First-principles data

α-cristobalite SiO2(101) slab with 4.9 single Si–OH groups per square nanometer of surface, reaction O-AlMeCl* + N2H4 → O-AlCl(NHNH2)* + CH4 (co-reactant's ligand exchange; following O-H* + AlMe2Cl → O-AlMeCl* + CH4; the grafted Al is bonded to one O and one OH of the surface), 1.63 nm² surface cell by r2SCAN+rVV10 -> lower bound on the transition state's imaginary frequency 548 cm-1
bare W(110), band of the W-O stretch of O bonded to Mo and three W (mixed with the Mo-O stretch of O bonded to Mo and three W; the 2nd highest in wavenumber of 3 such; 2 modes per cell) at the reacting site after the step MoO2Cl* → MoO2* + Cl* (earlier: MoO2Cl2 dissociates at its bond to Cl), 1.1 nm² cell by r2SCAN+rVV10 (remark: other bonds also changed, which the equation doesn't show; the product may have lower forms) -> mean length of the stretching bonds 2.133 Å, Cartesian force constant between the bond's two atoms (along the bond) 5.1 eV/Å², share of the named motion in the band 64 %
wurtzite ZnO (P63mc), Si on Zn's site next to interstitial H, net spin 1 μB at charge +2 and 0 μB at charge +1 by HSE06 + one-dimensional multiphonon theory (remark: one charge is never the lowest (negative U); the pair isn't bound at some charges; near or past the s-wave limit, so it only shows fast capture; such values missed their lab check badly, and real capture can be far faster) -> direct multiphonon capture cross-section at 300 K (electron capture at charge +2) 6.3e-12 cm², direct multiphonon capture cross-section at 150 K (electron capture at charge +2) 1.2e-11 cm², direct multiphonon capture cross-section at 450 K (electron capture at charge +2) 4.4e-12 cm², direct multiphonon capture coefficient at 300 K (electron capture at charge +2) 0.00015 cm³/s, activation energy of the capture cross-section near 300 K (electron capture at charge +2) -0.02 eV
unimolecular decomposition of HfCl3(NCO)(g) to HfCl2(NCO)(g) and Cl(g) by CCSD(T)//ωB97X-D3(BJ) (remark: not checked against measurements) -> bond dissociation energy at 0 K 5.25 eV
amorphous indium gallium oxide with an atomic In:Ga ratio of 1:5, O atom (bonded to 3 Ga; 3.23 Å from the defect) at an O vacancy (charge 0; the missing O was bonded to 3 Ga; nearest metals Ga at 1.5 Å, Ga at 1.5 Å, Ga at 3.4 Å, Ga at 3.7 Å and Ga at 3.7 Å) by LAK on r2SCAN geometries (remark: such values missed their lab check; a learned potential made the glass; includes a lasting rearrangement of the glass) -> quadrupole coupling C_Q of ¹⁷O 5.41 MHz
surface reaction NiCl2* → NiCl* + Cl* on NiSi (111), Ni/Si-terminated, carrying 6.9 Cl per nm² beforehand, 1.16 nm² surface supercell by r2SCAN+rVV10//rev-vdW-DF2 (remark: the same calculation in rev-vdW-DF2 missed its lab check on clean surfaces' barriers; the saddle has no imaginary mode on a rigid slab; the layer rearranges into a higher form than its reference, and a lower one may exist) -> energy of the transition state relative to the gas-phase reactant -1.73 eV, energy of the transition state less that on the clean surface, both relative to the gas 2.07 eV
gaseous SO2F, name: fluorodioxosulfur by binary-encounter-Bethe (BEB) theory on G0W0 levels//ωB97X-D3(BJ) (remark: not checked against measurements) -> total electron-impact ionization cross section at 200 eV 5.78 Å², total electron-impact ionization cross section at 500 eV 3.70 Å², total electron-impact ionization cross section at 1000 eV 2.33 Å²
low-density non-crystalline InGaZnO4 (mass density 5.24 g/cm³), O atom (neighbours Zn at 1.84 Å (which has 3 O), Ga at 1.85 Å (4 O), Zn at 1.89 Å (3 O); 2.8 Å from the defect) at an O vacancy (charge +2; the missing O was bonded to 1 In and 3 Zn; nearest metals In at 2.2 Å, Zn at 2.3 Å, Zn at 2.4 Å, Zn at 2.5 Å and Ga at 3.6 Å) by LAK with a full core hole on r2SCAN geometries (remark: such values missed their lab check; a learned potential made the glass; includes a lasting rearrangement of the glass) -> shift of the onset of the O K-edge absorption (relative to the same atom without the defect) -0.04 eV, shift of the centroid of the O K-edge absorption (relative to the same atom without the defect) 0.06 eV
amorphous phase of In-Ga-Zn-O with 3:1:2 cation stoichiometry, O atom (bonded to 3 In and 1 Zn; 2.60 Å from the defect) at interstitial H (charge -1; as a hydroxyl; nearest metals Zn at 2.6 Å, In at 2.8 Å, Ga at 2.8 Å, In at 2.8 Å and Zn at 2.9 Å) by r2SCAN (remark: such values missed their lab check; a learned potential made the glass; it may ionize in a larger cell; metals trap two of the electrons, and in HSE06 such forms are almost never as stable as charge +1) -> quadrupole coupling C_Q of ¹⁷O -1.96 MHz, field-gradient asymmetry η 0.88
InGaAs2, recoiling In atom, CuAu-ordered zinc blende structure, bonded to 4 As, 144-atom cell at 0 K, kicked about 3° off [100], 56° from pointing at a bonded neighbour, on a line that passes 1.9 Å from the As atom 4.5 Å ahead, one trajectory after a recoil of 18.8 eV by r2SCAN (remark: not checked against measurements) -> potential energy over the perfect crystal's (at the trajectory's highest frame) 14.28 eV
MgO, nitrogen at the oxygen position complexed with sodium at the magnesium position, minimum-energy configuration at every charge state by r2SCAN (remark: not checked against measurements) -> relaxation volume (charge 0) 7.8 Å³
O-vacancy–F complex near the SiO2/Si0.75Ge0.25(001) interface (Si0.75Ge0.25 strained to Si), 5.6 Å into the a-SiO2 from interface 1 by HSE06 (remark: one site in one model) -> net spin moment (charge state -1) 0.00 μB, length of the F atom's shortest bond, to Si (charge state -1) 1.571 Å, intrinsic atomic orbital (IAO) charge of the F atom (charge state -1) -0.54 e
a-HfO2-coated a-SiO2, O atom (bonded to 1 H at 1.01 Å, 1 Si at 1.65 Å and 1 Hf at 2.24 Å; bonded to the added H; 0.2 Å into the amorphous HfO2 from the interface) at interstitial H (charge +1; 0.1 Å into the amorphous SiO2 from the interface) in a stack by HSE06 ΔSCF (remark: atoms' shifts narrowly missed their lab check; one small model of the interface) -> core-level O 1s binding-energy shift (relative to the same atom without the defect) 2.54 eV
CH3Cl* → CH3* + Cl* on the Al-terminated NiAl(100) surface by r2SCAN+rVV10//rev-vdW-DF2 (remark: not checked against measurements) -> reaction energy (each species adsorbed separately) -2.84 eV
Ni in fcc Al (at the Σ3 (111)[1-10] coherent twin STGB), replacing Al, 1.21 solute atoms per nm² by PBEsol + Landauer transport (remark: the same calculation in r2SCAN missed its lab check on pure metals' clean boundaries; the solute hardly binds there; the solute's site lies off the boundary plane; may not be converged) -> specific resistance added to the clean boundary's 0.012 fΩ m², specific resistance 0.144 fΩ m², mean electron reflection probability 17.5 %, Landauer conductance per area 1.215 ×10¹⁵ S/m²
a-HfO2-coated a-In3GaZn2O8, interstitial O (charge 0; 1.0 Å into the amorphous HfO2 from the interface; nearest its centre are O at 0.0 Å, O at 1.4 Å and Zn at 2.1 Å) in a stack by PBEsol on HSE06 geometries (remark: atoms' shifts narrowly missed their lab check; one small model of the interface) -> initial-state Hf 4f binding-energy shift caused by the defect (one atom 3.4 Å from the defect's centre) -0.09 eV, initial-state O 1s binding-energy shift caused by the defect (one atom 3.5 Å from the defect's centre) 0.12 eV, initial-state In 3d binding-energy shift caused by the defect (one atom 3.5 Å from the defect's centre) -0.04 eV, initial-state O 1s binding-energy shift caused by the defect (one atom 3.6 Å from the defect's centre) 0.01 eV